At the PBEsol ΔSCF on r²SCAN+rVV10 geometries level, a surface Co atom (bonded to 9 Co, and to 2 N of the adsorbate; level with the adsorbate-free surface's top heavy atom) beside intact adsorbed N2O on bare Co(0001) slab (coverage 1.19 per nm²) (remark: at best metastable, as a reacted form is lower; about the mean of a spin-split line) shows a ΔE_B(Co 2p3/2) relative to the substrate line of -0.14 eV.